Compound  Space group  Case  Theory  Remark  Result
the reaction C2H6* → C2H5* + H* on Al/Sc-terminated Al3Sc(111)  -  -  RPBE//rev-vdW-DF2  -  energy of the transition state relative to the gas-phase reactant 1.73 eV
amorphous InGaZnO4 (a-InGaZnO4)  -  O atom (neighbours Ga at 1.84 Å (which has 4 O), Ga at 1.89 Å (5 O), In at 2.14 Å (6 O)), quenched structure 7, no defects, broadening of 1 eV, energy axis shifted so the ZnO peak matches experiment  LAK with a full core hole on r²SCAN geometries  such values missed their lab check; a learned potential made the glass  onset of the O K-edge absorption (where the cross-section reaches 0.25 Mb) 532.66 eV; centroid of the O K-edge absorption (over 528 to 548 eV) 538.58 eV; peak energy of the O K-edge absorption (1st of 3 peaks) 535.5 eV; peak energy of the O K-edge absorption (2nd of 3 peaks) 538.2 eV; peak energy of the O K-edge absorption (3rd of 3 peaks) 541.7 eV
B-substituted Si3Ge (P-4m2, 6.25% of Ge atoms replaced, dopant density 7.5×10²⁰ cm⁻³)  -  ordered alloy phase, periodic dopants in the neutral charge state, undoped r2SCAN lattice vectors, spin-orbit effects omitted  r2SCAN  the same calculation in HSE06 missed its lab check  optical effective mass of the holes 0.347 m_e; unscreened plasma energy 1.73 eV
InN  P63mc  slip by 1/3[-12-10] on (10-10), between atomic planes 2.05 Å apart, with 2×10²⁰ free holes per cm³  r2SCAN  not checked against measurements  unstable stacking fault energy (relaxed only along the normal) 1497 mJ/m²; fraction of the slip at the energy's maximum (relaxed only along the normal) 0.5; greatest restoring stress (relaxed only along the normal) 13.87 GPa